Simulation summary

boron arsenide (111)A (F4̄3m) on beryllium sulfide (111)B (F4̄3m), lattice match 2
functional: r²SCAN+rVV10 with dielectric-dependent hybrid r²SCAN band edges
remark: not checked against measurements
E_v(film) - E_v(substrate): 3.28 eV
E_c(film) - E_c(substrate): 0.33 eV

gadolinium hexaboride/6H-SiC(0001̄) stack
functional: r2SCAN meta-GGA
specific interface energy γ_i: 2.27 J m-2

interface between rhodium(111) and iridium monosilicide (011) (MnP type)
functional: r²SCAN+rVV10
interface distance d_int: 1.73 Å

I4/mmm SnF4(001) on Pn-3m SiC2N4(100)
functional: r²SCAN+rVV10
interfacial work of separation: 0.52 J m-2
minimum interfacial distance: 1.57 Å
interfacial dipole: 1.28 eV

B_Si substitutional impurity at the CoSi₂(001)∥Si(001) interface, half-monolayer Co structure, 1.69×10¹⁴/cm²
functional: HSE06 hybrid DFT
remark: another sort of site lies lower; the contact is strongly strained; an idealized interface; the same calculation in r2SCAN failed its lab check
E_seg (from bulk Si): -0.38 eV
segregation energy from bulk CoSi₂: -1.13 eV
partitioning energy (bulk CoSi₂ minus bulk Si): 0.75 eV

interface between Y₃Pt and a-Al₂O₃
functional: r²SCAN with HSE06 band edges
remark: a learned potential made the glass; doubtful
Schottky barrier to the valence band: 4.981 eV

Yb₃Si₅/aluminum phosphide (110) stack
functional: r²SCAN with HSE06 band edges
remark: this method failed a lab check: a barrier's change between two contacts on one III–V crystal; this method failed a lab check: a barrier's change between two nitrides or other such compounds on Si or Ge
Schottky barrier to the conduction band: 0.41 eV
Schottky barrier to the valence band: 1.85 eV

ditantalum nitride (101̄0) (P3̄1m)/antimony(0001) (R3̄m) junction
functional: r²SCAN+rVV10
interfacial work of separation: 1.90 J m-2
minimum interfacial distance: 2.73 Å
work function of the film minus that of the substrate: -0.03 eV

Cmcm InI(010) on P4/nmm BaHfN2(001)
functional: r²SCAN+rVV10 with HSE06 band edges
E_v(film) - E_v(substrate): -0.46 eV
E_c(film) - E_c(substrate): -1.19 eV

F-43m AlP(110) on Pnma SrSnO3(010)
functional: r²SCAN+rVV10
interfacial work of separation: 1.87 J m-2
minimum interfacial distance: 1.80 Å
interfacial dipole: 1.56 eV

Y₅Ge₃(101̄0) (P6₃/mcm)/CuAl(112̄) (C2/m) junction
functional: r²SCAN+rVV10
interfacial work of separation: 2.80 J m-2
minimum interfacial distance: 2.49 Å
work function of the film minus that of the substrate: -1.37 eV

zirconium disilicide (001) (Cmcm)/BaMg₂As₂(101̄1) (P3̄m1) junction
functional: r²SCAN+rVV10
remark: this method failed a lab check: work of separation
interfacial work of separation: 0.98 J m-2

P-3m1 Co2AlSi2(11-20) on F-43m GaP(110)
functional: r²SCAN+rVV10 with HSE06 band edges
remark: this method failed a lab check: a barrier's change between two metals on one substrate
Schottky barrier to the conduction band: 1.15 eV
Schottky barrier to the valence band: 1.06 eV

As-doped type-A CoSi₂/Si(111) interface (As on Si site), 0.65×10¹⁴/cm²
functional: r2SCAN meta-GGA
remark: an idealized interface; this method failed its lab check
n-type SBH modulation by the interfacial dopant, relative to the undoped contact: -0.08 eV

AuSn(0001) (P6₃/mmc)/SiGe(110) (F4̄3m) junction
functional: r²SCAN+rVV10
remark: this method failed a lab check: work of separation
interfacial work of separation: 1.60 J m-2

GeS in bilayer form
functional: r²SCAN+rVV10
work of adhesion: 0.454 J m-2
shear-mode force constant per unit area: 42.4 GPa/nm
interlayer gap between outermost atomic planes: 2.640 Å